Calculated properties

When wurtzite LiBr is calculated with SevenNet-0+D3(BJ) (machine-learned potential), the energy relative to the rock-salt phase is 27.73 meV per atom.
When In2Ga2SeTe3 (space group No. 42) (-3% biaxial strain in the (100) plane) is calculated with RPBE, the volume per atom is 31.1 Å^3/atom.
When YGa2Al3N6 (space group No. 156) is calculated with DFT-PBEsol, the density ρ is 4.587 g/cm3, the nearest-neighbor distance averaged over all atoms is 1.938 Å, the unit cell dimension a is 3.226 Å, the c is 15.80 Å and the average nearest-neighbor distance at the 4-coordinate Y site is 2.161 Å.
We ran PET-OMat-S (machine-learned potential) on LiAgGeS3 (space group P21) (+1% biaxial strain in the (001) plane) and found that its strain energy E_s is 0.884 meV per atom and its avg. in-plane stress (+ = tension) is 0.652 GPa.